Calculations on CuNi2InSb (space group P3m1) with PET-OMat-S (machine-learned potential) (remark: without LO-TO splitting) yield a highest phonon wavenumber at q = 0 (without LO–TO splitting) of 249 1/cm.

With SevenNet-l3i5 (machine-learned potential), we obtain for NaScAg2Cl6 (space group R3) (remark: without LO-TO splitting) a highest phonon wavenumber at q = 0 (without LO–TO splitting) of 266 1/cm.

Calculations on Ti6Ge2Si (space group P-62m) with HSE06 (remark: without LO-TO splitting) yield a highest phonon wavenumber at q = 0 (without LO–TO splitting) of 486 1/cm.

Calculations on LiAu2 (space group Fd-3m) with PBEsol (remark: without LO-TO splitting) yield a highest phonon wavenumber at q = 0 (without LO–TO splitting) of 234 1/cm.